Computed values

Crystal; Symmetry; Theory; Result
FrCmTe₂; R3̄m; r²SCAN+rVV10; "average Bader volume per Fr atom 44.7 Å³; mean Bader volume per curium atom 22.6 Å³; average Bader volume per Te atom 48.7 Å³"
Cs6Au3ICl2; C2/m; r²SCAN+rVV10; "average Bader volume per Cs atom 40.4 Å³; average Bader volume per Au atom 51.3 Å³; average Bader volume per I atom 59.3 Å³; average Bader volume per Cl atom 41.1 Å³"
Sr₆RhPd; Amm2; r²SCAN+rVV10; "average Bader volume per Sr atom 32.7 Å³; average Bader volume per Rh atom 53.0 Å³; average Bader volume per Pd atom 51.6 Å³"
Tm3Ni13B2; P6/mmm; r²SCAN; "average Bader volume per Tm atom 14.1 Å³; average Bader volume per Ni atom 12.6 Å³; average Bader volume per B atom 7.6 Å³"
TlGe2Se4; Cm; r²SCAN+rVV10; "average Bader volume per Tl atom 31.5 Å³; average Bader volume per Ge atom 17.7 Å³; average Bader volume per Se atom 33.0 Å³"
Ti₄AgIn; Cmmm; r²SCAN; "average Bader volume per Ti atom 14.6 Å³; average Bader volume per Ag atom 22.8 Å³; average Bader volume per In atom 23.2 Å³"
MnNb3Te6; P6322; r²SCAN+rVV10; "average Bader volume per Mn atom 12.8 Å³; average Bader volume per Nb atom 16.3 Å³; average Bader volume per Te atom 31.9 Å³"
La6HgGe2S14; P3; r²SCAN; "average Bader volume per La atom 20.8 Å³; average Bader volume per Hg atom 20.0 Å³; average Bader volume per Ge atom 12.0 Å³; average Bader volume per S atom 27.4 Å³"
Ti₆PtZn; Pm3̄; r²SCAN; "average Bader volume per Ti atom 13.0 Å³; average Bader volume per Pt atom 28.0 Å³; average Bader volume per Zn atom 21.6 Å³"
Cs₂S₂O₈ (cesium persulfate); P2₁/c; r²SCAN; "average Bader volume per Cs atom 36.1 Å³; average Bader volume per S atom 4.0 Å³; average Bader volume per O atom 17.5 Å³"
Sr₂RhPd₃Ge₄; P4̄m2; r²SCAN; "average Bader volume per Sr atom 17.9 Å³; average Bader volume per Rh atom 20.8 Å³; average Bader volume per Pd atom 21.3 Å³; average Bader volume per Ge atom 18.6 Å³"
Mg2CdO3; Cc; r²SCAN; "average Bader volume per Mg atom 5.1 Å³; average Bader volume per Cd atom 17.2 Å³; average Bader volume per O atom 17.1 Å³"
Fe₃NiSb₁₂; R3̄; r²SCAN; "average Bader volume per Fe atom 13.5 Å³; average Bader volume per Ni atom 14.3 Å³; average Bader volume per Sb atom 27.1 Å³"
Ba₂SnBi₄; I4/mmm; r²SCAN+rVV10; "average Bader volume per Ba atom 28.5 Å³; average Bader volume per Sn atom 32.2 Å³; average Bader volume per Bi atom 41.2 Å³"
Mg₃GeN; Pm3̄m; r²SCAN; "average Bader volume per Mg atom 5.7 Å³; average Bader volume per Ge atom 39.3 Å³; average Bader volume per N atom 19.8 Å³"
Sc₂Ni₃IrSn₄; P4̄m2; r²SCAN; "average Bader volume per Sc atom 13.2 Å³; average Bader volume per Ni atom 16.7 Å³; average Bader volume per Ir atom 24.0 Å³; average Bader volume per Sn atom 21.7 Å³"
Tb2SnI2; R-3m; r²SCAN+rVV10; "average Bader volume per Tb atom 19.1 Å³; average Bader volume per Sn atom 40.7 Å³; average Bader volume per I atom 47.9 Å³"
Gd2OSeF2; P63/m; r²SCAN; "average Bader volume per Gd atom 14.8 Å³; average Bader volume per O atom 12.3 Å³; average Bader volume per Se atom 30.3 Å³; average Bader volume per F atom 12.9 Å³"
Zr₂Co; Pnma; r²SCAN; "average Bader volume per Zr atom 16.4 Å³; average Bader volume per Co atom 22.9 Å³"
Sr2Sc2Sn2O; I4/mmm; r²SCAN; "average Bader volume per Sr atom 21.1 Å³; average Bader volume per Sc atom 12.1 Å³; average Bader volume per Sn atom 47.8 Å³; average Bader volume per O atom 14.9 Å³"
La₅MnOs₃O₁₆; P1̄; r²SCAN+U; "average Bader volume per La atom 17.8 Å³; average Bader volume per Mn atom 9.2 Å³; average Bader volume per Os atom 10.4 Å³; average Bader volume per O atom 12.3 Å³"
PrZn5; P6/mmm; r²SCAN; "average Bader volume per Pr atom 21.6 Å³; average Bader volume per Zn atom 16.6 Å³"
CaMg; Pm3̄m; r²SCAN; "average Bader volume per Ca atom 18.4 Å³; average Bader volume per Mg atom 44.3 Å³"
RbAc2CuS4; Cmcm; r²SCAN+rVV10; "average Bader volume per Rb atom 28.5 Å³; average Bader volume per Cu atom 15.1 Å³; average Bader volume per Ac atom 24.6 Å³; average Bader volume per S atom 33.2 Å³"